Formula & Symmetry & Case & Functional & Remark & Result \\
\hline
ferroelectric LiTaO3 & R3c, rhombohedral & copper-for-tantalum substitution & r2SCAN meta-GGA & the spin is unsure & number of unpaired spins in charge state +3 3; number of unpaired spins in charge state +2 2; number of unpaired spins in charge state -2 2; number of unpaired spins in charge state -3 1; number of unpaired spins in charge state -4 0.0; on-site magnetic moment of Cu in the +3 charge state, integrated over the PAW sphere 0.95 μB \\
GaAlSb2 & P-4m2, tetragonal & interstitial carbon, chemically ordered alloy & r2SCAN+rVV10 & the spin is unsure; a lower state may be missing & number of unpaired spins in charge state +1 1; number of unpaired spins in charge state 0 2; number of unpaired spins in charge state -1 1; number of unpaired spins in charge state -2 0.0; on-site magnetic moment of C in the +1 charge state, integrated over the PAW sphere 0.35 μB; on-site magnetic moment of C in the 0 charge state, integrated over the PAW sphere 0.38 μB \\
alpha-AlF3 & R-3c, rhombohedral & molybdenum-for-aluminum substitution & r2SCAN meta-GGA & the spin is unsure & number of unpaired spins in charge state -2 3 \\
MgAl2O4 spinel & Fd-3m & interstitial W & r2SCAN meta-GGA & the spin is unsure; a lower state may be missing & number of unpaired spins in charge state -2 0.0; on-site magnetic moment of W in the +4 charge state, integrated over the PAW sphere 1.64 μB; on-site magnetic moment of W in the +3 charge state, integrated over the PAW sphere 2.48 μB; on-site magnetic moment of W in the +2 charge state, integrated over the PAW sphere 1.69 μB; on-site magnetic moment of W in the +1 charge state, integrated over the PAW sphere 0.83 μB; on-site magnetic moment of W in the -1 charge state, integrated over the PAW sphere 0.67 μB \\
rhombohedral BaTiO3 & R3m & Ir on Ti's site & r2SCAN meta-GGA & the spin is unsure & number of unpaired spins in charge state +5 0.0; number of unpaired spins in charge state +4 1; number of unpaired spins in charge state +3 2; number of unpaired spins in charge state +2 3; number of unpaired spins in charge state +1 2; number of unpaired spins in charge state 0 1 \\
MgZn7Se8 & F-43m, cubic & boron-for-selenium substitution, ordered alloy, 16e site, CN = 4 (Zn), mean bond 2.47 Å & r2SCAN meta-GGA & the spin is unsure & number of unpaired spins in charge state +3 0.0; number of unpaired spins in charge state 0 1; number of unpaired spins in charge state -2 1; on-site magnetic moment of B in the 0 charge state, integrated over the PAW sphere 0.25 μB; on-site magnetic moment of B in the -2 charge state, integrated over the PAW sphere 0.24 μB \\